compound; space group; case; theory; theoretical smallest direct gap [eV]; experimental value
LiInO2; P41212; -; r²SCAN; 2.237; -
TiLi4CO6; #5; (001) biaxial strain, ε = -3%; r²SCAN; 4.902; -
In4Te2SeS; -; sheet; r2SCAN+rVV10; 1.362; -
Al2ScIn3N6; #157; in the Ga3ScAl2N6 lattice; HSE; 3.101; -
AlGaN2; #156; in the InAlN2 lattice; LDA; 1.514; -
TiSiC2; #156; -; rSCAN; 1.635; -
Al4PAs2Sb; #6; under biaxial strain of -2.25% in the (010) plane, other dimensions fixed; HSE06@PBE; 1.466; -
PtZrS2Se2; -; isolated sheet, +3% in-plane uniaxial strain perpendicular to the shortest lattice vector; GGA-PBE; 0.811; -
VAlO4; #65; in the GaVO4 lattice; r²SCAN; 0.558; -
Hf2ScKO6; #38; -; RPBE; 3.518; -
Al2InBP4; #156; uniaxial [0001] strain of +1.5%; HSE06@PBE; 0.965; -
GaPb2SbO6; #123; -; HSE; 1.855; -
Cd3HgTe4; Cm; -; HSE; 0.832; Cd0.75Hg0.25Te (alloy, F-43m): optical gap 1.03 eV (film, electrodeposited, annealed at 300 C, optical absorption)
GeSiC2; P3m1; +2% biaxial strain in the (0001) plane, other dimensions held; GGA-PBE; 3.002; -
In4P2AsSb; #115; under 8 GPa; HSE; 0.968; -
Y3C2Br; P-3m1; -; HSE06@PBE; 0.853; -
Li6CdCl8; Fm-3m; on the lattice of Li6MgCl8; LDA; 3.989; -
HgCuAgI4; #16; -; HSEsol; 1.576; -
ZrBaO3; #99; in the PbZrO3 lattice; HSE06@PBE; 5.227; unstrained ZrBaO3 (cubic perovskite, Pm-3m): smallest direct gap 5.3 eV (Γ-Γ)
Mg2STe; #187; in the Fe2STe lattice; GGA-PBE; 1.288; -
cubic perovskite AlLaO3; -; +2% [110] uniaxial strain, lateral dimensions fixed; GW (G0W0 from PBE); 4.729; unstrained AlLaO3 (perovskite, R-3c): band gap 5.6 eV
Ga4PAs2Sb; Pmm2; -; HSE; 1.124; -
IrTaO4; #14; under 10 GPa; r2SCAN+D3(BJ)-ATM; 1.077; -
RbSr2AsI2; P-6m2; -; HSE06@PBE; 1.519; -